Calculated properties

Mo2VReTe8 (Pmm2) by HSE06 hybrid DFT (remark: doubtful) -> max. atomic spin moment ms 1.676 Bohr magnetons
K2RbAuBr2 (Imm2) by MACE-MPA-0 (machine-learned potential) -> K0 13 GPa
AlPt3 (I4/mcm), point defect Ru_Al, 1 out of 8 by DFT (PBEsol) -> D(E) averaged from about 0.4 eV below to about 0.4 eV above EF 0.712 states/eV per atom, spin polarization around the Fermi energy 4.18 %, net spin magnetization integrated over the cell 3.201 Bohr magnetons, max. atomic spin moment ms 1.640 Bohr magnetons
Pt5Cr (0 1 0) (Cmmm), 11.7 Å thick layer by r2SCAN meta-GGA -> surface energy per unit area 1.80 J/m²
BiZr2Sc2As (I4mm), neutral point defect Zr_Sc (9-fold site), 30-atom supercell, referenced to the pure elements by HSE06 hybrid DFT (remark: doubtful: it includes the strain energy of another functional's geometry) -> formation energy 0.10 eV
lead scandium tantalate (Pmm2) by r2SCAN meta-GGA -> cell length a 4.025 Å, cell length b 8.141 Å, c-axis lattice parameter 4.216 Å
Pt3Co2 (Fmmm) by EAM (force field) -> average volume per atom 13.3 Å^3/atom
ordered Cd0.5Zn0.5S (1 0 0) (Pmn2_1), 7.9 Å thick layer by vdW-DF-C09 (remark: doubtful: it includes the strain energy of another functional's geometry) -> surface energy per unit area 0.58 J/m²
ZnAgAsO4 (1 0 0) (I-4), 7.5 Å thick layer by r2SCAN+rVV10 -> ionisation energy 6.83 eV
PdAl (P213), Co substituting for Al, 1 in 16 by HSE06 hybrid DFT -> D(E) averaged from about 0.4 eV below to about 0.4 eV above EF 0.261 states/eV per atom, spin polarization around the Fermi energy 6.71 %, net spin magnetization integrated over the cell 2.215 Bohr magnetons, max. atomic spin moment ms 2.553 Bohr magnetons
Sc3RuGa2Al3 (P31m), Sn substituting for Ga, 1 in 6 by r2SCAN meta-GGA -> D(E) averaged from about 0.4 eV below to about 0.4 eV above EF 0.455 states/eV per atom
Cu3Ag2 (1 0 0) (P4/mmm), 4.2 Å thick layer by HSE06 hybrid DFT -> D(E) averaged from about 0.2 eV below to about 0.2 eV above EF 0.232 states/eV per atom
Ni6PdFe (P-6m2) by BEEF-vdW -> D(E) averaged from about 0.4 eV below to about 0.4 eV above EF 1.211 states/eV per atom, spin polarization around the Fermi energy -66.49 %, max. atomic spin moment ms 2.886 Bohr magnetons
ordered Mg0.4Zn0.6S (I-4m2), neutral point defect V_S (site 1 of 3), 50-atom supercell, referenced to the pure elements by DFT-LDA (remark: doubtful: it includes the strain energy of another functional's geometry) -> formation energy 4.30 eV
NiCoZrHf (1 1 0) (Amm2), 7.6 Å thick layer by DFT (PBEsol) -> D(E) averaged from about 0.2 eV below to about 0.2 eV above EF 0.890 states/eV per atom
Sn4AuNi2 (R-3m), point defect Pd_Sn (10-fold site), 1 out of 16 by DFT (PBEsol) -> D(E) averaged from about 0.4 eV below to about 0.4 eV above EF 0.392 states/eV per atom
MoOBrCl3 (P1) by DFT-LDA (remark: doubtful: it includes the strain energy of another functional's geometry) -> mixing energy relative to MoOBr4 and MoOCl4 in the I4 structure 2.599 meV/atom
Al6NiCo5 (P2/m), point defect In_Al (site 3 of 3), 1 out of 18 by r2SCAN meta-GGA -> cell length a 6.388 Å, cell length b 2.842 Å, c-axis lattice parameter 8.063 Å, ⟨dNN⟩ (dopant site, 8-fold coordination) 2.537 Å, ΔV/V (per-atom volumes) 1.835 %
ordered Ba2AuAs0.5P0.5 (P2/m), point defect Te_P, 1 out of 4 by r2SCAN meta-GGA -> substitutional energy -1.35 eV
cupric oxide (P4_2/mmc), point defect F_O, 12.5% F doping by r2SCAN meta-GGA -> cell length a 2.910 Å, c-axis lattice parameter 5.185 Å, ⟨dNN⟩ (dopant site, 4-fold coordination) 2.015 Å, ΔV/V (per-atom volumes) 2.280 %
Pd8Cu (I4/mmm), (110) surface, 17.3 Å film by OFR2 -> vacuum work function 5.06 eV
Cd2PbRbCsSe4 (Cm) by PET-OMAD-S+D3(BJ) (machine-learned potential) -> speed of sound (shear waves, polycrystal) 1.631 km/s, Debye temperature ΘD from the average sound velocity 175.4 K
PdSe2O5 (C2/c), Sb substituting for Se, 1 in 8 by rVV10 -> net spin magnetization integrated over the cell 1 Bohr magnetons, max. atomic spin moment ms 0.235 Bohr magnetons
Mg3Pd4Al2 (P-3m1), (11-20) surface, 8.7 Å film by DFT (PBEsol) (remark: doubtful) -> D(E) averaged from about 0.2 eV below to about 0.2 eV above EF 0.465 states/eV per atom